Computed values

Task: estimate the r2SCAN result for Zr2Fe2Ir2GaAl (space group P-4m2).
Answer: permittivity at 633 nm (ε1) 7.9 and permittivity at 633 nm (ε2) 12

Task: estimate the r2SCAN result for Mg2Ir5AlP2 (space group P4/mbm).
Answer: permittivity at 633 nm (ε1) 0.42 and permittivity at 633 nm (ε2) 11

Task: estimate the r2SCAN result for Ba₂GaSn₆ intermetallic (space group Fm-3m).
Answer: permittivity at 633 nm (ε1) -2.2 and permittivity at 633 nm (ε2) 28

Task: estimate the r2SCAN result for HfNbSi2As2 (space group P4mm).
Answer: permittivity at 633 nm (ε1) 16 and permittivity at 633 nm (ε2) 15